- MgHg4STe4 in I-4m2, No. 119: HSE06 mean electron effective mass 0.05 electron masses
- Ba2Ca3Bi2O2 in P-4m2: HISS+SOC mean electron effective mass 0.18 electron masses
- HgMg3S2Te2 in R3m, No. 160: r2SCAN mean electron effective mass 0.15 electron masses
- Li2MgI4 in C2/m, No. 12: r2SCAN mean electron effective mass 0.57 electron masses
- Cs2K2OI2 in I4/mmm, No. 139: r2SCAN mean electron effective mass 0.36 electron masses
- ZnHgGe2O6 in R3, No. 146: PBEsol mean electron effective mass 0.15 electron masses
- CaB2ZrS3O3 in P1, No. 1: r²SCAN+D3(BJ) mean electron effective mass 1.71 electron masses
- SnPbSe4O12 in P-1: PBEsol mean electron effective mass 1.17 electron masses